DFT-r2SCAN gives Ga2SiO4F2 [Pnma] a vib. free energy (50 K) of 80 meV atom⁻¹, a vib. free energy (100 K) of 80 meV atom⁻¹, a vib. free energy (200 K) of 73 meV atom⁻¹, a vib. free energy (298 K) of 61 meV atom⁻¹, a vib. free energy (600 K) of -12 meV atom⁻¹ and a vib. free energy (1000 K) of -161 meV atom⁻¹.
DFT-r2SCAN predicts that SrUO4 [Pbcm] has a vib. free energy (50 K) of 54 meV atom⁻¹, a vib. free energy (100 K) of 51 meV atom⁻¹, a vib. free energy (200 K) of 38 meV atom⁻¹, a vib. free energy (298 K) of 16 meV atom⁻¹, a vib. free energy (600 K) of -89 meV atom⁻¹ and a vib. free energy (1000 K) of -285 meV atom⁻¹.
DFT-r2SCAN gives ordered TiGe1.5Si0.5 [Pmma] a vib. free energy (50 K) of 40 meV atom⁻¹, a vib. free energy (100 K) of 38 meV atom⁻¹, a vib. free energy (200 K) of 24 meV atom⁻¹, a vib. free energy (298 K) of 1 meV atom⁻¹, a vib. free energy (600 K) of -112 meV atom⁻¹ and a vib. free energy (1000 K) of -321 meV atom⁻¹.
DFT-r2SCAN predicts that YGeF7 [P21] has a vib. free energy (50 K) of 57 meV atom⁻¹, a vib. free energy (100 K) of 55 meV atom⁻¹, a vib. free energy (200 K) of 45 meV atom⁻¹, a vib. free energy (298 K) of 25 meV atom⁻¹, a vib. free energy (600 K) of -71 meV atom⁻¹ and a vib. free energy (1000 K) of -255 meV atom⁻¹.
r²SCAN+rVV10 gives Cd3ZnSe4 [P-43m] a vib. free energy (50 K) of 23 meV atom⁻¹, a vib. free energy (100 K) of 16 meV atom⁻¹, a vib. free energy (200 K) of -10 meV atom⁻¹, a vib. free energy (298 K) of -47 meV atom⁻¹, a vib. free energy (600 K) of -206 meV atom⁻¹ and a vib. free energy (1000 K) of -477 meV atom⁻¹.
DFT-r2SCAN gives ZnPdGaO4 [C2/m] a vib. free energy (50 K) of 64 meV atom⁻¹, a vib. free energy (100 K) of 62 meV atom⁻¹, a vib. free energy (200 K) of 54 meV atom⁻¹, a vib. free energy (298 K) of 38 meV atom⁻¹, a vib. free energy (600 K) of -48 meV atom⁻¹ and a vib. free energy (1000 K) of -219 meV atom⁻¹.
DFT-r2SCAN predicts that Nd3CuSiS7 [P63] has a vib. free energy (50 K) of 40 meV atom⁻¹, a vib. free energy (100 K) of 37 meV atom⁻¹, a vib. free energy (200 K) of 21 meV atom⁻¹, a vib. free energy (298 K) of -5 meV atom⁻¹, a vib. free energy (600 K) of -125 meV atom⁻¹ and a vib. free energy (1000 K) of -342 meV atom⁻¹.
r²SCAN+U gives kutnohorite CaMn(CO3)2 a vib. free energy (50 K) of 101 meV atom⁻¹, a vib. free energy (100 K) of 100 meV atom⁻¹, a vib. free energy (200 K) of 91 meV atom⁻¹, a vib. free energy (298 K) of 76 meV atom⁻¹, a vib. free energy (600 K) of 0.0 meV atom⁻¹ and a vib. free energy (1000 K) of -150 meV atom⁻¹.
DFT-r2SCAN predicts that BaMo2TeO9 [P21] has a vib. free energy (50 K) of 68 meV atom⁻¹, a vib. free energy (100 K) of 65 meV atom⁻¹, a vib. free energy (200 K) of 53 meV atom⁻¹, a vib. free energy (298 K) of 34 meV atom⁻¹, a vib. free energy (600 K) of -62 meV atom⁻¹ and a vib. free energy (1000 K) of -243 meV atom⁻¹.
DFT-r2SCAN predicts that MgSe2O5 [Pbcn] has a vib. free energy (50 K) of 69 meV atom⁻¹, a vib. free energy (100 K) of 67 meV atom⁻¹, a vib. free energy (200 K) of 57 meV atom⁻¹, a vib. free energy (298 K) of 40 meV atom⁻¹, a vib. free energy (600 K) of -48 meV atom⁻¹ and a vib. free energy (1000 K) of -220 meV atom⁻¹.
r²SCAN+U predicts that Rb2MnU3O11 [R-3c] has a vib. free energy (50 K) of 54 meV atom⁻¹, a vib. free energy (100 K) of 51 meV atom⁻¹, a vib. free energy (200 K) of 38 meV atom⁻¹, a vib. free energy (298 K) of 17 meV atom⁻¹, a vib. free energy (600 K) of -88 meV atom⁻¹ and a vib. free energy (1000 K) of -283 meV atom⁻¹.
r²SCAN+rVV10 gives ordered GaSb0.75As0.25 [I-42m] a vib. free energy (50 K) of 28 meV atom⁻¹, a vib. free energy (100 K) of 23 meV atom⁻¹, a vib. free energy (200 K) of 1 meV atom⁻¹, a vib. free energy (298 K) of -31 meV atom⁻¹, a vib. free energy (600 K) of -174 meV atom⁻¹ and a vib. free energy (1000 K) of -424 meV atom⁻¹.